At the r2SCAN-D4//ωB97X-D3(BJ) level, gaseous MoCpCl(CO)⁺ (doublet, cation of: carbonylchloro(cyclopentadienyl)molybdenum) (remark: a ground state's spin is unsure) shows an electronic spin-state splitting E_quartet − E_doublet of 0.27 eV.
According to G0W0@r2SCAN + r2SCAN relaxation energies, a P dopant on a Mg site in rutile MgF2 (remark: an unsure finite-size correction; the host's gap may be too narrow; not converged with the cell's size; not checked against measurements) has a (+3/+1) CTL above the VBM of 5.35 eV and a (-2/-3) CTL above the VBM of 10.60 eV.
At the rev-vdW-DF2 level, CH3NCH(a) → CH3N(a) + CH(a) at the Al-terminated RuAl(100) surface (remark: this method missed its lab check) shows an activation energy from the adsorbed reactant of 1.43 eV.
According to transition-state theory on r2SCAN+rVV10, an individual Cu ad-atom on Cu(111) whose topmost layer has one in four atoms replaced by Ag (remark: not checked against measurements; the added element's arrangement is assumed) has a per-path rate constant for hopping in the lowest-barrier direction at 25 °C of 27000 s⁻¹, a per-path rate constant for hopping in the lowest-barrier direction at 100 °C of 1.2e+06 s⁻¹, a per-path rate constant for hopping in the lowest-barrier direction at 250 °C of 8.4e+07 s⁻¹ and a per-path rate constant for hopping in the lowest-barrier direction at 400 °C of 9e+08 s⁻¹.
According to r2SCAN-D4//PBE0-D3(BJ), the gas-phase reaction Zn(acac)2(thf) → Zn(acac)2 + THF (acac: acetylacetonato, thf: tetrahydrofuran) (remark: not checked against measurements) has a bond-breaking enthalpy at 298 K of 25.3 kJ mol⁻¹.
At the DFT (PBEsol) level, Cu_4 on clean Si(100)-p(2×2) with buckled dimers (no chemical reaction with the support) (remark: the same calculation in r2SCAN+rVV10 missed its lab check; an atom lies within the surface) shows an energy of the heaped or upright form less the flat-lying form of 0.15 eV.
At the PBE0-D3(BJ)//ωB97X-D3(BJ) level, gaseous ZnHF (name: fluorohydridozinc) (remark: not checked against measurements) shows a vertical IP of 12.53 eV, an adiabatic ionization energy (AIE) of 12.07 eV, an EA (adiabatic) of 0.12 eV and a vertical detachment energy of the anion of 1.09 eV.
At the RPBE-D3//r2SCAN+rVV10 level, HexSH adsorbed on diamond(100)-(2×1), with one H on each dimer atom (coverage 0.99 per nm², intact) (remark: not checked against measurements) shows an adsorption energy E_ads (negative = exothermic) of -0.57 eV.
At the rev-vdW-DF2 level, CH3CH(CH3)NCCH3* → CH3C(CH3)NCCH3* + H* on the Al-terminated θ-CuAl2(001) surface shows a C-H bond length in the transition state (breaking bond) of 1.66 angstrom, a transition-state imaginary-mode wavenumber with immobile slab atoms, sign dropped of 681 cm-1, a Q_ads^TS (Bader, net) of -2.17 e and a zero-point energy contribution to the forward activation barrier of -0.17 eV.
According to LAK with a full core hole on r2SCAN geometries, an O atom (neighbours Ga at 1.84 Å (which has 5 O), Zn at 1.92 Å (4 O), In at 2.10 Å (5 O)) in amorphous InGaZnO4 (cooled at 270 K/ps) (defect-free, quenched sample 3, 1 eV broadening, energy scale calibrated to ZnO's measured peak) (remark: not checked against measurements; a learned potential made the glass) has an oxygen K-edge photoabsorption cross section at peak 1 of 3 of 1.13 Mb, an oxygen K-edge photoabsorption cross section at peak 2 of 3 of 0.57 Mb and an O K-edge XANES intensity at the top of peak 3 of 3 (as a cross section) of 0.44 Mb.
According to HSE06 on r2SCAN geometries, an extra Mg atom in amorphous Zr2Al2O7 (charge +2, Fermi level at mid-gap, mean over cells' lowest sites) (remark: not checked against measurements; a learned potential made the glass) has a solution energy relative to a free Mg atom of -4.63 eV.
At the r2SCAN ΔSCF level, an O atom (neighbours Zn at 1.79 Å (which has 3 O), In at 2.06 Å (5 O), In at 2.06 Å (5 O); 3.19 Å from the defect) at an O vacancy (charge +2; the missing O was bonded to 2 In, 1 Ga and 1 Zn; nearest metals In at 2.1 Å, In at 2.3 Å, Ga at 2.4 Å, Zn at 2.9 Å and Ga at 3.3 Å) in amorphous In-Ga-Zn oxide (In:Ga:Zn = 3:1:2) (remark: not checked against measurements; a learned potential made the glass; includes a lasting rearrangement of the glass; without the cell's charged background, about 0.2 eV higher per unit of positive charge) shows an O 1s core-level shift (CLS) from the mean O binding energy in the pristine film of 0.20 eV.
At the PBEsol on rescaled r2SCAN geometries level, a suspended (100)-oriented film, 0.5 nm in thickness, of Nb in Im-3m, no. 229 (3-layer slab at 300 K, current in the [011] direction) (remark: not checked against measurements) shows a G_ball/W of 7.64 G₀/nm, a specific ballistic conductance Gb/A of 1.20 ×10¹⁵ S/m², a ballistic conductance per unit area relative to bulk of 0.628 and a σ/σ_bulk (same constant τ) of 0.552.
According to r2SCAN meta-GGA, a C dopant on an O site complexed with a C dopant on a Si site in α-quartz SiO2 (charge +1, C1 symmetry, local vibrational mode: the highest of 3) (remark: its lab check passed, but had no case like this) has a ¹²C→¹³C isotope shift of the harmonic frequency with both defect C atoms substituted of -37.0 cm-1.
According to rev-vdW-DF2, an ordered monolayer of the carboxylic acid C9H18O2 (R-COOH → RCOO* + H*, R = octyl, H* on a surface anion) on clean alpha-Al2O3 (0001) (remark: this kind of calculation missed its lab check) has a coverage Γ of lowest E per molecule (tested at 2.56, 3.41 and 5.11) of 3.41 molecules/nm².
According to transition-state theory on PBE0-D3(BJ), the gas-phase reaction GaH2(NEt2) → GaH + HNEt2 (remark: not checked against measurements) has a log10(k∞/s⁻¹) at 200 °C of -12.4, a log10(k∞/s⁻¹) at 300 °C of -7.9 and a log10(k∞/s⁻¹) at 400 °C of -4.7.